Simulation summary

Task: estimate the PBEsol result for FeP4 [C2221] (remark: doubtful).
Answer: hole conductivity effective mass (directional harmonic mean) 0.604 m_e